formula  case  functional  remark  ETS(covered) − ETS(clean), both relative to the gas phase [eV]
reaction AlH3(N(CH3)3)* → AlH2(N(CH3)3)* + H* on Al-terminated RuAl(100) precovered with 2.5 (EtCp) per nm²  1.61 nm² cell  rev-vdW-DF2  this method missed its lab check on clean surfaces' barriers; the layer rearranges into a higher form than its reference, and a lower one may exist; the search may have missed a lower arrangement of the layer; the clean surface's cell may differ in width  1.07